Computed values

Task: estimate the HSE06 result for a W atom occupying a Nb lattice site (WNb) in monoclinic strontium metaniobate (Wyckoff 4e, x = 0.01, y = 0.53, z = 0.14) (remark: further charges may be stable).
Answer: transition level above valence band (+1/0) 4.03 eV and transition level below conduction band (+1/0) 0.50 eV